First-principles data

Q: What does PBE0-D3(BJ)//ωB97X-D3(BJ) give for the EI fragmentation ZnF(NH2) + e⁻ → [NH2]⁺ + ZnF + 2e⁻ (gas phase) (remark: not checked against measurements)?
A: The thermochemical threshold energy at 0 K is 14.48 eV.

Q: What does RPBE//rev-vdW-DF2 give for OH on the (110) surface of molybdenum precovered with 6.2 oxygen atoms per nm² (simulation cell of 1.12 nm² in the surface plane) (remark: the same calculation in rev-vdW-DF2 missed its lab check on clean surfaces)?
A: The formation energy (against H2O(g) and H2(g)) is -0.73 eV and the change in adsorption energy from the clean surface (positive if weaker) is 0.15 eV.

Q: What does r²SCAN give for a Ti atom (bonded to 2 O at 1.81 to 2.21 Å and 4 N at 2.06 to 2.22 Å; 2.2 Å from the defect's centre; in the electrode's outer plane) at an N vacancy (in the electrode's outer plane) in a stack of m-ZrO2(010) with TiN(001) top and bottom electrodes and 5.5 additional O atoms per nm² (remark: one small model of the interface; includes a wider rearrangement of the stack; atoms move off their sites)?
A: The Bader charge of Ti (ground state) is 2.06 e.

Q: What does ωB97M-V//ωB97X-D3(BJ) give for gaseous SiHF2Br (name: bromodifluorosilane)?
A: The change in the cation's energy on relaxing from the neutral's geometry is -0.51 eV.

Task: estimate the HSE06-D3(BJ)//r2SCAN+rVV10 result for the etch step (*Si)2(*SiF)SiF + H2O(g) → (*Si)2(*SiF)Si(OH) + HF(g) (H2O replacing F) on Si(100)-(2×1), with one F on each dimer atom (1.18 nm² cell) (remark: its k-points omit Γ, so the gap may be too wide).
Answer: lowest unoccupied level of the slab (after the step, with any gaseous product gone, relative to vacuum) -4.88 eV

Task: estimate the rev-vdW-DF2//r2SCAN+rVV10 result for Mo(NtBu)2(NMe2)2 adsorbed on amorphous Al2O3 with 7.2 OH per nm² (adsorbed without dissociation, 0.45/nm²) (remark: not checked against measurements; one small patch, and a learned potential made the glass; the surface is metastable, as it has a lower form; at best metastable, as a reacted form is lower in r2SCAN+rVV10; a bond of the surface opens).
Answer: adsorption energy (negative if bound) -1.48 eV

Task: estimate the r²SCAN result for an In atom (bonded to 6 O; to 5 O without the defect; 3.07 Å from the defect) at an O vacancy (charge +2; the missing O was bonded to 2 In and 1 Ga; nearest metals In at 2.1 Å, Ga at 2.4 Å, In at 2.8 Å, In at 3.1 Å and In at 3.5 Å) in amorphous In-Ga-O with In:Ga = 3:1 (remark: not checked against measurements; a learned potential made the glass; includes a lasting rearrangement of the glass; without the cell's charged background, about 0.2 eV higher per unit of positive charge; with the core hole its sign may differ).
Answer: initial-state In 1s binding-energy shift (relative to its element's mean in the defect-free film) 0.35 eV and initial-state In 1s binding-energy shift (relative to the same atom without the defect) -0.23 eV

Task: estimate the HSE result for N_C–H_i in 4H-SiC (C(k) site, total magnetization 0 μ_B (q = +2) and 1 μ_B (q = +1)) (remark: a lower electronic state was found; it has rearranged away from the named sites; one charge is never the lowest (negative U); the pair isn't bound at some charges; from an extrapolated curve; such values missed their lab check).
Answer: relaxation energy (charge +1, from the geometry of charge +2) 1.41 eV

Q: What does transition-state theory on optB88-vdW//r2SCAN+rVV10 give for tris(acetylacetonato)ruthenium adsorbed on a full inhibitor layer of bis(dimethylamino)dimethylsilane (bound by SiMe2(NMe2)2 + H* → SiC4H12N* + C2H7N; 2.1 per nm²), less one molecule per cell, on amorphous SiO2 with 4.1×10¹⁴ OH/cm² (surface cell area 1.45 nm², p = 10 Pa) (remark: not checked against measurements; one patch of a glass that a learned potential made; the reference layer relaxed to a lower form; the slab has a lower form; with estimated vibrations)?
A: The log10 of the equilibrium fractional coverage by the intact molecule, ignoring reactions (250 °C) is -0.2.

Task: estimate the r²SCAN result for an O atom (bonded to 2 Ga and 1 Zn; 2.82 Å from the defect) at an O vacancy holding one H (charge +1; as H on metal; the missing O was bonded to 2 Ga and 1 Zn; nearest metals Ga at 1.9 Å, Zn at 2.7 Å, Ga at 3.1 Å, Zn at 3.2 Å and Ga at 3.3 Å) in amorphous InGaZnO4 with a low mass density of 5.24 g cm⁻³ (remark: such values missed their lab check; a learned potential made the glass).
Answer: quadrupole coupling C_Q of ¹⁷O -4.75 MHz and field-gradient asymmetry η 0.82

Task: estimate the GGA-PBEsol result for interstitial C in the Σ9 (221)[1-10] symmetric tilt GB of CsCl-structure RuAl (1 solute atom per 0.80 nm²) (remark: not checked against measurements).
Answer: Rice-Wang change in the work of separation per solute atom (negative if embrittling) (solute left where the cleavage finds it) -0.61 eV

Task: estimate the LAK + Landauer transport result for substitutional Cl on the Al site at the Σ5(210)[001] symmetric tilt grain boundary of CsCl-type NiAl (with 5.45 solute atoms per square nanometre) (remark: the same calculation in r2SCAN missed its lab check on pure metals' clean boundaries; may not be converged).
Answer: specific resistance added to the clean boundary's 0.672 fΩ m², specific resistance 1.52 fΩ m², mean electron reflection probability 60.7 % and Landauer conductance per area 0.3984 ×10¹⁵ S/m²

Q: What does GGA-PBEsol give for an anatase-phase TiO2/GeO2 superlattice with (100) interfaces (1 and 1 cation planes in turn, stress-free, space group P21/m, the ideal anatase cell's axes, single domain at 0 K and fixed strain) (remark: the same calculation in r2SCAN+rVV10 missed its lab check)?
A: The permittivity between fields of ±1 MV/cm (normal to the layers) is 20.7, the polarization induced by 1 MV/cm (normal to the layers) is 1.74 μC/cm² and the energy density stored at 1 MV/cm (normal to the layers) is 0.87 J/cm³.

Task: estimate the r2SCAN+rVV10 result for a pseudomorphically strained V thin film on an adsorbate-free TiC(100) substrate (remark: this method missed its lab check on wetting).
Answer: energy per atom to add monolayer 1 from the unstrained bulk metal (negative if it wets) 0.73 eV, energy per atom to add monolayer 2 from the unstrained bulk metal -0.17 eV, energy per atom to add monolayer 3 from the unstrained bulk metal -0.14 eV, change in surface energy from the first monolayer, against the bulk metal 1.26 J/m² and binding energy per atom of the first monolayer against free atoms (positive if bound) 4.18 eV

Q: What does HSE give for an O vacancy filled by one H in amorphous In-Ga-Zn oxide, In:Ga:Zn atomic ratio 3:1:1 (site-averaged (4 sites), 3 In around each site) (remark: a learned potential made the glass; not checked against measurements; the RPA puts such levels lower in energy; leaves out sites that trap nothing; some of its traps are shallow in r2SCAN, and may ionise in a larger cell)?
A: The transition level below conduction band (+1/-1) is -1.00 eV and the transition level below conduction band (+1/-1, after any downhill hop at each charge) is -1.14 eV.

Task: estimate the harmonic transition-state theory on rev-vdW-DF2 result for the Ir(211) surface reaction step IrF6(s) + BH2(s) → IrF5(s) + BH2F(s), with (s) denoting an adsorbed surface species (remark: this method missed its lab check on barriers; a bond is so stretched that an adsorbate may be little more than its pieces; DFT didn't follow the whole path; further bonds break past the saddle).
Answer: log10 of the backward rate constant in s⁻¹ (300 °C, per site at unit coverages) -4.1